PBEsol predicts that rhombohedral Co₂Cu₅ (space group R-3m) has a cell volume per atom of 11.1 Å3/atom.
PET-MAD-S 1.6 (machine-learned potential) predicts that orthorhombic Sc₂CuAgTe₄ (space group Ima2) has a cell volume per atom of 26.0 Å3/atom.